{"compound": "V_O–2H complex near the interface of a-La2O3 on a-SiO2", "system": "in the amorphous La2O3, 1.8 Å away from interface 1", "method": "r2SCAN", "remark": "one site in one model; the defect moves or rebonds away from this site; a lower structure may be missing; includes a wider rearrangement of the stack; not checked against measurements", "binding energy against dissociation into 2 free H atoms (positive = bound), with charge +2 conserved [eV]": 5.07}
{"compound": "amorphous SiO2 surface model (OH coverage = 4.1 nm⁻²)", "system": "band of the Si-O stretch of OH bonded to Si (mixed with the bend of OH bonded to Si; motion of the slab's own bonds; the lower in wavenumber of 2 such; one mode per cell) at the reacting site after the step O-H* + SiCl4 → O-SiCl3* + HCl, simulation cell of 1.5 nm²", "method": "rev-vdW-DF2", "remark": "one small patch, and a learned potential made the glass; the product may have lower forms", "average length of the stretching bonds [angstrom]": 1.644}
{"compound": "(-111) surface of monoclinic HfO2, originally clean, then Br-substituted (O replaced by 2 Br, 3.1 per nm²)", "system": "recoil ejection of HfBr2 from the surface, outward-normal kick to the whole HfBr2 group incl. shared ligands, 4 Hf-O and 3 Br-Hf bonds to the surface, Hf 2.50 Å below the highest atom, 1.31 nm² cell, 0 K, one trajectory, 30.62 eV recoil, departing fragment = kicked atoms plus ligands that stayed on them, minus any that broke away", "method": "r2SCAN molecular dynamics", "inward force on the departing fragment at 13.89 fs [eV/Å]": 7.18, "inward force on the departing fragment at 25.18 fs [eV/Å]": 7.70, "inward force on the departing fragment at 39.43 fs [eV/Å]": 6.84, "inward force on the departing fragment at 54.51 fs [eV/Å]": 6.51, "inward force on the departing fragment at 70.46 fs [eV/Å]": 6.91, "inward force on the departing fragment at 90.18 fs [eV/Å]": 7.54}
{"compound": "luzonite-type Ga3AlAs4", "system": "interstitial manganese atom, alloy with ordered site occupancies", "method": "HSE06", "remark": "a lower state may be missing; a further charge may be stable; this method missed its lab check", "highest stable charge state [e]": 2, "lower end of the stable charge-state range [e]": 0.00}
{"compound": "ZB AlN containing 12.5% boron and 12.5% lanthanum (cation basis)", "system": "unstressed, disorder represented by a single Al36B6La6N48 quasirandom cell", "method": "r2SCAN+rVV10", "average effective coordination number of Al": 3.9, "mean Al bond length [angstrom]": 1.904, "average effective coordination number of La": 4.2, "mean La bond length [angstrom]": 2.356, "average effective coordination number of B": 3.1, "mean B bond length [angstrom]": 1.530}
{"compound": "zinc-blende SiGe", "system": "technetium substitutional on silicon, an ordered alloy, charge 0, spin 1/2, about D2d symmetry, nucleus: Si with 4 Ge at 2.40 to 2.41 Å, 3.93 Å from the atom with the most spin, mean of 4 alike", "method": "PBEsol on HSE06 geometries", "remark": "another electronic state than HSE06's; not a gapped ground state in this method; the isotropic part lacks core polarization", "²⁹Si isotropic hyperfine coupling constant [MHz]": -9.39, "anisotropic HF interaction constant b for ²⁹Si (defined by A∥ = a + 2b) [MHz]": -1.01}
{"compound": "amorphous In-Ga oxide (In:Ga = 2:1)", "system": "O atom (of those within 4 Å) whose 1s level changes most at an O vacancy (charge +2)", "method": "r2SCAN with half a core hole", "remark": "such values missed their lab check; a learned potential made the glass; some sites aren't minima in HSE06; some sites include a lasting rearrangement of the glass", "1σ(ΔE_centroid) for O K-edge absorption over 35 sites [eV]": 0.33, "defect-induced shift of the O K-edge XANES centroid for the same atom (mean of the 11 sites with 2 In + 1 Ga coordination) [eV]": -0.15, "defect-induced shift of the O K-edge XANES centroid for the same atom (mean of the 7 sites with 2 In + 2 Ga coordination) [eV]": -0.20, "mean O K-edge center-of-mass shift with respect to the defect-free structure at the same site, 5 sites bonded to 3 In [eV]": -0.06, "defect-induced shift of the O K-edge XANES centroid for the same atom (mean of the 6 sites with 3 In + 1 Ga coordination) [eV]": -0.36, "defect-induced shift of the O K-edge XANES centroid for the same atom (mean of the 4 sites with 1 In + 2 Ga coordination) [eV]": 0.12}
{"compound": "SiHCl3* → SiHCl2* + Cl* step on Si-terminated t-WSi2(112) at a CO precoverage of 9.6 nm⁻²", "system": "A = 1.24 nm²", "method": "r2SCAN+rVV10//rev-vdW-DF2", "remark": "the same calculation in rev-vdW-DF2 missed its lab check on clean surfaces' barriers; the surface itself rearranges; the layer rearranges into a lower form than its reference; the layer has a lower arrangement that the search missed; counts from the reactant's rearranged layer; the top may be too high, as its layer is in a higher form than the reactant's; the search may have missed a lower arrangement of the layer; may include a further rebuilding of the surface; the layer is metastable", "activation barrier relative to the adsorbed reactant [eV]": 1.29}
{"compound": "wurtzite AlN", "space_group": "P63mc", "system": "defect pair of a boron substitutional on aluminum and a magnesium substitutional on aluminum, charge 0, Cs symmetry, local vibrational mode: the 2nd highest of 3", "method": "r2SCAN", "remark": "may lie within the host's longitudinal optical band", "¹¹B→¹⁰B isotope shift of the harmonic frequency for the defect's B atom [cm⁻¹]": 24.3}
{"compound": "CO2 adsorbed on Si(100)-(2×1), with one F on each dimer atom", "system": "coverage 0.85 per nm², intact", "method": "r2SCAN+rVV10", "remark": "not checked against measurements; at best metastable, as a reacted form is lower in r2SCAN+rVV10", "E_ad (negative values indicate attraction to the surface) [eV]": -0.39}
{"compound": "the gas-phase ion-pair formation e⁻ + Cu(Me-amd)2 → Cu(Me-amd)⁺ + Me-amd⁻ + e⁻", "system": "Me-amd: N,N'-dimethylacetamidinato", "method": "r2SCAN-D4//ωB97X-D3(BJ)", "remark": "not checked against measurements", "0 K thermochemical threshold energy [eV]": 8.15}
{"compound": "F-43m ZnSe containing 6.9×10²⁰ cm⁻³ of Al_Zn defects (3.12% of Zn sites)", "system": "periodic dopants in charge state q = 0, undoped lattice parameters from r2SCAN, w/o SOC", "method": "r2SCAN", "remark": "not checked against measurements; the sampled k-points may miss some valleys", "E_F − E_CBM [eV]": 1.154}
{"compound": "NH3(ads) → NH2(ads) + H(ads) on Mo(321) at a C6H6 precoverage of 1.2 nm⁻²", "system": "A = 1.67 nm²", "method": "optB88-vdW//rev-vdW-DF2", "remark": "the same calculation in rev-vdW-DF2 missed its lab check on clean surfaces' barriers; the clean surface's cell may differ in width", "change in transition-state energy from the clean surface, with both energies relative to the gas [eV]": 0.06}
{"compound": "the aqueous conversion of [Ce(SO3)(H2O)7]⁺ (capped square antiprismatic, doublet, ligand bound by 2 O) to [Ce(SO3)(H2O)6]⁺ (dodecahedral, doublet, ligand bound by 2 O)", "system": "balanced by liquid water; ligand, in any protonation state: sulfite", "method": "r2SCAN-D4/SMD//B3LYP-D4 with no outer waters", "remark": "not checked against measurements; Ce's f orbital was held fixed, which can move it by several kJ/mol", "standard free energy change ΔG° at 25 °C [kJ/mol]": 0.8}
{"compound": "interstitial H in amorphous In-Ga-Sn-O with an In:Ga:Sn atomic ratio of 4:1:1", "system": "155-atom model no. 1", "method": "HSE06 + transition-state theory with r2SCAN prefactors", "remark": "a learned potential made the glass; the activation energy is too high, to judge by measurements on In-Ga-Zn oxides", "lg(D_0 / cm² s⁻¹), charge state +1, Arrhenius fit over 100–400 °C": -1.7}
{"compound": "amorphous oxide of In and Zn in the atomic ratio 1:5", "system": "O atom (bonded to 1 In and 3 Zn; 2.40 Å from the defect) at an O vacancy (charge +2; the missing O was bonded to 1 In and 2 Zn; nearest metals In at 2.1 Å, Zn at 2.3 Å, Zn at 2.4 Å, Zn at 3.1 Å and Zn at 3.1 Å)", "method": "LAK on r2SCAN geometries", "remark": "such values missed their lab check; a learned potential made the glass", "¹⁷O quadrupole coupling constant (C_Q) [MHz]": -2.85}